With r²SCAN, we obtain for Be on Ga's site next to interstitial Be in wurtzite GaN (P63mc) (charge +1, Cs symmetry, local vibrational mode: the 6th highest of 10, in a phonon gap) (remark: its lab check passed, but had no case like this) a harmonic ¹⁴N → ¹⁵N isotope shift for an N atom 1.79 Å from the defect Be atom of -8.7 cm⁻¹.